{"compound": "Al6 As4 Bi1 Sb1", "space_group": "C222, orthorhombic", "method": "PBE+D3(BJ)", "remark": "doubtful: it includes the strain energy of another functional's geometry", "mixing energy relative to Al₃As₂Bi and Al₃As₂Sb in the I4̄m2 structure [meV per atom]": 0.590}